Calculated properties

Calculations on Mn4 cluster on Ir(111) (lowest flat-lying form) with r2SCAN+rVV10 yield a shortest Mn-Mn distance within the cluster of 2.83 Å, a shortest distance to a surface Ir atom of 2.53 Å, a net Bader charge on the cluster of 2.42 e, a net Hirshfeld spin moment on the cluster of 0.0 μB and an adhesion energy against the free cluster frozen in this shape (positive if bound) of 12.57 eV.
With HSE06 + one-dimensional multiphonon theory, we obtain for a complex of the H interstitial and F replacing O in corundum (Al2O3) (net spin 0 μB at charge +2 and 1 μB at charge +1, in a metastable form at charge +2) (remark: one charge is never the lowest (negative U); the pair isn't bound at some charges; one vibration describes it poorly; from an extrapolated curve; other routes probably dominate; such values missed their lab check badly, and real capture can be far faster) a direct multiphonon capture cross-section at 300 K (electron capture at charge +2) of 4.2e-17 cm², a direct multiphonon capture cross-section at 150 K (electron capture at charge +2) of 7e-17 cm², a direct multiphonon capture cross-section at 450 K (electron capture at charge +2) of 5.9e-17 cm², a direct multiphonon capture coefficient at 300 K (electron capture at charge +2) of 8e-10 cm³/s and an activation energy of the capture cross-section near 300 K (electron capture at charge +2) of 0.00 eV.
Calculations on WC (space group P-6m2, no. 187) (WC-type structure, in uniaxial strain normal to (0001), lateral lattice held) with GGA-PBEsol (remark: past the first instability in r2SCAN) yield a true tensile stress (at 33% tensile strain) of 108.2 GPa and a true tensile stress (at 36% tensile strain) of 105.8 GPa.
Calculations on randomly distributed substitutional Ni on Rh sites in AlRh (space group Pm-3m, no. 221) (2.8 per 100 lattice sites, or 6% of the Rh sites) with r2SCAN on PBEsol geometries yield a density of states at the Fermi level of 0.33 states/(eV atom).
Calculations on a Zn atom (neighbours O at 1.92, 1.97, 2.02 and 2.03 Å; nearest metal In at 2.91 Å; 1.92 Å from the defect) at an O vacancy (charge +2; the missing O was bonded to 2 In and 1 Zn; nearest metals Zn at 1.9 Å, In at 1.9 Å, In at 2.3 Å, In at 3.1 Å and In at 3.2 Å) in amorphous In-Ga-Zn-O (In:Ga:Zn = 4:1:1) with HSE06 on r2SCAN geometries (remark: such values missed their lab check; a learned potential made the glass) yield a quadrupole coupling C_Q of ⁶⁷Zn of -22.2 MHz and a field-gradient asymmetry η of 0.43.
Calculations on a C atom (bonded to N and 3 C; one of 2 alike) of intact adsorbed Mo(NtBu)2(NMe2)2 on a-SiO2 (4.1 F/nm²) (coverage 0.69 per nm²) with PBEsol ΔSCF on r2SCAN+rVV10 geometries (remark: its lab check passed, but had no case like this; one small patch, and a learned potential made the glass; the surface is metastable, as it has a lower form) yield a core-level C 1s binding energy (from the vacuum level of the adsorbate-free surface, calibrated to one measured line) of 291.83 eV.
With r2SCAN-D4/SMD//B3LYP-D4 with no outer waters and a literature proton hydration energy, we obtain for H⁺ dissociation from aqueous [Ta(C6H5O7)(OH)3]⁻ to form [TaO(C6H5O7)(OH)2]²⁻ (ligand, in any protonation state: citrate) (remark: the same calculation in ωB97M-V/SMD missed its lab check; the method's mean absolute error on like measurements is 4.0 log units) a pKa at 25 °C of 7.4.
With harmonic transition-state theory on rev-vdW-DF2, we obtain for CH3OH* → CH2OH* + H* on Ru(0001) already carrying 5.9 × 10¹⁴ C2H5/cm² (1.02 nm² cell) (remark: this method missed its lab check on clean surfaces' barriers; the barrier may be too high, as the path starts above the reactants' lowest state) a log10 of the forward rate constant in s⁻¹ (200 °C) of 0.7, a log10 of the forward rate constant in s⁻¹ (300 °C) of 2.6, a log10 of the forward rate constant in s⁻¹ (400 °C) of 4.0, a log10 of the backward rate constant in s⁻¹ (300 °C, per site at unit coverages) of 5.9 and a log10 of the reaction probability per collision from the gas (300 °C, if the layer doesn't block it) of -10.3.
With DD-PBE0 on HSE06 geometries, we obtain for a complex of the H interstitial and P replacing Si in zircon (ZrSiO4) (charge -1, spin 1/2, about C1 symmetry, nucleus: Si with 4 O at 1.62 to 1.63 Å, 3.01 Å from the atom with the most spin) (remark: this charge is never the stable one) a net spin on the atom (in its Voronoi cell) of 0.000 electrons.
Calculations on a free-standing (112) film of 8 cation layers cut from tetragonal (P42/nmc) HfO2 (indexed on a 3.6 × 3.6 × 5.2 Å cell, with 1 × (3 O replaced by 2 N) on each face per 36 Å² cell) with LDA on r2SCAN+rVV10 geometries (remark: not checked against measurements; it may have no barrier to the lower form; only metastable) yield a surface energy (mean of both faces, relative to the crystal and free NH3 and H2O at 0 K) of 3.79 J/m², an energy relative to the bulk monoclinic (P21/c) phase and free NH3 and H2O at 0 K of 1188.4 meV per cation and a magnitude of the difference between its faces' vacuum levels of 0.01 eV.
With r²SCAN, we obtain for Sb replacing Al in ordered In0.25Al0.75P (space group P-43m, no. 215) (an ordered alloy) a distance from the Sb atom to its nearest neighbour, P (charge -1) of 2.58 Å and a displacement of the Sb atom from the lattice site (charge -1) of 0.74 Å.
Calculations on the reaction Br* + H* → HBr(g) (recombinative desorption) at two top atoms that face each other across a trough (Ge-Br and Ge-H) on otherwise H-saturated Si(110) (1.25 nm² cell) with r2SCAN+rVV10 (remark: not checked against measurements) yield a reaction energy (to the separated products) of 2.57 eV.
Calculations on the intermediate in the aqueous cleavage of the Si-O bond of Si(CH3)(OH)2-OSiH3 (a cluster model of a low-k organosilicate) by acid hydrolysis with H3O⁺ (no further explicit waters, etchant at 1 mol/L, associative path; at this point: adduct) with B3LYP-D4/C-PCM yield a Si-O distance (bond to the leaving group) of 1.952 Å.
Calculations on the vapor-phase ligand metathesis of In(C2H5)F2 with Zn(C2H5)2 giving In(C2H5)2F and Zn(C2H5)F with r2SCAN-D4//ωB97X-D3(BJ) (remark: not checked against measurements) yield a reaction enthalpy at 298 K of -33.6 kJ/mol.
Calculations on Si replacing Ti in TaTiN2 (space group I4_1/amd, no. 141) (an ordered alloy) with r²SCAN (remark: not checked against measurements) yield a solution energy (against bulk Si and bulk Ti) of 3.62 eV.
Calculations on a cluster of 4 palladium atoms on adsorbate-free CoSi2(111) whose surface is a Si-Co-Si trilayer (unreacted with the surface) with RPBE (remark: the same calculation in r2SCAN+rVV10 missed its lab check) yield an energy of the heaped or upright form less the flat-lying form of 2.56 eV.
Calculations on As replacing In in ordered In0.5Al0.5P (space group P-4m2, no. 115) with r2SCAN with HSE06 band edges yield a transition level above valence band (+2/+1) of 0.63 eV, a transition level below conduction band (+2/+1) of 1.64 eV, a transition level above valence band (+1/0) of 1.06 eV and a transition level below conduction band (+1/0) of 1.21 eV.
With ωB97M-V//ωB97X-D3(BJ), we obtain for gaseous Zr(NCO)(NMe2)2 (name: bis(dimethylamido)(isocyanato)zirconium) (remark: not checked against measurements) an adiabatic electron affinity of 0.48 eV.
Calculations on the reaction Mo((CH3)3CN)2Cl2* → Mo((CH3)3CN)2Cl* + Cl* on Mo(110) precovered with 5.7 CH3 per nm² (1.75 nm² cell) with harmonic transition-state theory on RPBE//rev-vdW-DF2 (remark: the saddle has no imaginary mode on a rigid slab; may be too fast, as any rise to the separated fragments isn't counted) yield a log10 of the reaction probability per collision from the gas (300 °C, if the layer doesn't block it) of -24.6.
Calculations on a complex of a missing Ga atom and Mg replacing Ga in GaN (net spin 2 μB at charge -2 and 1 μB at charge -3) with r²SCAN (remark: the pair isn't bound at some charges; such values missed their lab check) yield a relaxation energy (charge -2, from the geometry of charge -3) of 0.36 eV, a Huang Rhys factor (charge -2, from the geometry of charge -3) of 8.3, an effective phonon energy (charge -2, along the -2/-3 configuration coordinate) of 33 meV, a relaxation energy (charge -3, from the geometry of charge -2) of 0.49 eV, a Huang Rhys factor (charge -3, from the geometry of charge -2) of 11 and an effective phonon energy (charge -3, along the -2/-3 configuration coordinate) of 38 meV.
With TASK, we obtain for substitutional tin (Sn_In) with additional fluorine near the a-HfO2/a-In2O3 heterointerface (0.3 Å into the amorphous In2O3 from interface 1) (remark: one site in one model; the glass itself may hold the carrier; includes a wider rearrangement of the stack; involves a charge at which the stack's own anions bond to each other; its depth differs with its charge; the same calculation in HSE06 missed its lab check) a transition level above valence band of amorphous In2O3 (+2/0) of 0.40 eV.
Calculations on an ordered monolayer of the amine C18H39N (R-NH2 → RNH2*, R = octadecyl) on bare Ta(110) (3.72 molecules per nm², 2 per cell) with rev-vdW-DF2 (remark: this kind of calculation missed its lab check) yield a monolayer thickness (from the uncoated surface's top atom to the molecules', not counting H) of 17.1 Å.
With PBEsol ΔSCF on r2SCAN geometries, we obtain for Al on Ga's site next to Ti on Ga's site in beta-Ga2O3 (space group C2/m) (charge +1, on the Ga site with 6 O at 1.94 to 2.07 Å, atom: O with 1 Ga at 1.88 Å, 1 Ti at 1.89 Å and 1 Al at 1.96 Å, 1.9 Å from the defect) (remark: such values missed their lab check) a core-level O 1s binding-energy shift (relative to the same site in the perfect crystal) of 0.69 eV and a core-level O 1s binding-energy shift (relative to the mean over O's sites in the perfect crystal) of 0.47 eV.
Calculations on one Kr atom in F-doped silicon oxide (SiOF) with 7 at.% F (amorphous Si36F8O68 model) (at one cell's bottleneck, in a ring of 10 Si and 10 O atoms, centred 1.65 Å from the nearest atom of the undisturbed glass, closest contact Kr to F 2.71 Å) with PBE0-D3(BJ) on r2SCAN+rVV10 geometries (remark: not checked against measurements; the glass is a bond-switching model) yield a barrier to permeation (highest point of the easiest path through the glass, relative to the free gas) of 1.41 eV and a barrier to diffusion (highest point of the easiest path through the glass, relative to the lowest site) of 1.67 eV.